RPBE//rev-vdW-DF2 run on reaction MoCp2Cl2* + AlH2* → MoCp2Cl* + AlH2Cl* on Mo(110) (remark: the path may rise further; the barrier may be far too high, as the path may not begin at the reactant's lowest pose; only an estimate, as no saddle converged) finished: activation energy E_a (reference: reactants adsorbed separately) = 0.70 eV